orthorhombic Hf2TaC3 (space group Immm) by PET-OMat-S (machine-learned potential) => formation energy from the elements -0.9 eV/atom
trigonal SnSTe (space group P3m1), neutral hydrogen interstitial, 24-atom cell by RPBE+D3 => DOS within ~0.4 eV of EF 0.424 states/eV per atom
CoAgAl2 (space group P4/mmm), (110) surface, 4.0 Å film by DFT-PBEsol => net magnetic moment μ 0.1 μB/atom
In3AlSb3As (space group Pmmm), Cd substituting for In (site 2 of 2), 16.7% Cd by DFT-PBE => DOS within ~0.4 eV of EF 0.514 states/eV per atom